First-principles data

1. Cu2CdSiS4 (Pmn21, No. 31), vacancy on the S sublattice (V_{S}), Wyckoff site 4b, x = 0.22, y = 0.84, z = 0.87: DD-RSH-CAM (0/2+) thermodynamic transition level above the valence band edge 0.67 eV, (0/2+) thermodynamic transition level below the conduction band edge 2.33 eV, acceptor ionization energy (-/0) 2.50 eV, (-/0) thermodynamic transition level below the conduction band edge 0.50 eV, (2-/-) thermodynamic transition level above the valence band edge 2.73 eV, (2-/-) thermodynamic transition level below the conduction band edge 0.27 eV